Calculated properties

DFT-r2SCAN run on H interstitial in amorphous In-Ga-Zn-O (In:Ga:Zn = 5:1:3), model 2 (168 atoms/cell) (remark: a learned potential made the glass; not checked against measurements; the RPA puts such levels lower in energy) finished: (+1/-1) transition level below the conduction band minimum (most stable site for each charge state, hydride only for charge -1) = -1.18 eV, energy of the conduction band minimum relative to the (+1/-1) transition level, between each charge state's most favourable site = -1.10 eV
HSE06 (relaxed in HSE06) run on interstitial O₂ in amorphous In-Zn-O (In:Zn = 1:3), cavity-adjacent position occupied in the 0 charge state by spin-triplet O₂, both O atoms uncoordinated by metal (remark: a learned potential made the glass; not checked against measurements, and a related check on crystals missed; one site in one model) finished: (0/2−) level's depth below the conduction band minimum = 0.35 eV, (0/−) level's depth below the conduction band minimum = 0.30 eV, (−/2−) level's depth below the conduction band minimum = 0.40 eV
DFT-HSE06 run on an O vacancy in amorphous In-Zn oxide (In:Zn = 1:5), mean over 8 sites with 4 Zn around the O site (remark: a learned potential made the glass; not checked against measurements; the RPA puts such levels lower in energy; some of its traps are shallow in r2SCAN, and may ionise in a larger cell) finished: (2+/0) level's depth below the conduction band minimum = -0.46 eV, depth of the ε(+2/0) transition level below the CBM, after any downhill hop at each charge = -0.47 eV, trap depth of ε(+2/0) below the CBM, no hop between the two charge states = -0.34 eV
DFT-HSE06 run on O interstitial in amorphous In-Ga-Zn-O (In:Ga:Zn = 2:3:1), site where the 0 charge state forms a peroxide anion, each O coordinated to two Ga, at 1.93 and 1.96 Å for one O and 2.00 and 2.07 Å for the other (remark: a learned potential made the glass; not checked against measurements, and a related check on crystals missed; a single hole may be bound too weakly; one site in one model; includes a lasting rearrangement of the glass) finished: (0/−) level's depth below the conduction band minimum = 0.30 eV, (−/2−) level's depth below the conduction band minimum = 1.41 eV, (0/−) level relative to the valence band maximum = 2.37 eV, (−/2−) level relative to the valence band maximum = 1.26 eV
DFT-HSE06 run on missing oxygen atom in amorphous In-Ga-Zn oxide with In, Ga and Zn in the atomic ratio 1:3:6, model 8 (154 atoms/cell) (remark: a learned potential made the glass; not checked against measurements; the RPA puts such levels lower in energy) finished: energy of the conduction band minimum relative to the (+2/0) transition level, between each charge state's most favourable site = 0.00 eV
HISS run on N_O defect in amorphous InGaZnO₄ with a low mass density of 5.53 g cm⁻³, O site coordinated by one Ga (1.86 Å), one Zn (1.94 Å) and two In (2.32, 2.40 Å) in the pristine host (remark: a learned potential made the glass; not checked against measurements, and a related check on crystals missed; a single hole may be bound too weakly; one site in one model) finished: (+/0) level's depth below the conduction band minimum = 1.65 eV, (0/−) level's depth below the conduction band minimum = 1.34 eV, (+/0) level relative to the valence band maximum = 1.84 eV, (0/−) level relative to the valence band maximum = 2.16 eV
DFT-r2SCAN run on a-InGaZnO (In:Ga:Zn = 1:1:2) with one O atom replaced by Cl, O site with Ga–O = 1.90 Å, Zn–O = 2.08, 2.25 Å and In–O = 2.09 Å before defect formation (remark: a learned potential made the glass; not checked against measurements; one site in one model; in a larger cell the conduction band may take its electrons; includes a lasting rearrangement of the glass) finished: (+/−) level's depth below the conduction band minimum = -0.67 eV
DFT-HSE06 run on O interstitial in amorphous In-Ga-Zn-O (In:Ga:Zn = 3:1:2), peroxide dumbbell when relaxed at charge 0, O–In 2.12/2.20 Å at one end, O–Zn 2.03 Å and O–In 2.19/2.27 Å at the other (remark: a learned potential made the glass; not checked against measurements, and a related check on crystals missed; a single hole may be bound too weakly; one site in one model) finished: (0/−) level's depth below the conduction band minimum = 0.66 eV, (−/2−) level's depth below the conduction band minimum = 0.83 eV, (0/−) level relative to the valence band maximum = 1.57 eV, (−/2−) level relative to the valence band maximum = 1.40 eV